compound; system; method; remark; Fermi level position above the InP VBM where the stable charge state changes between 0 and -1 [eV]
interstitial H near the Al2O3/In-terminated InP(001) interface; 6.1 Å into the InP from interface 2, the lower cation-terminated (001) face of InP against Al2O3, bonded to 1 P at charge +1, bonded to 1 In at charge -1; TASK; "one site in one model; a metastable level in HSE06; its depth differs with its charge; the same calculation in HSE06 missed its lab check"; 0.87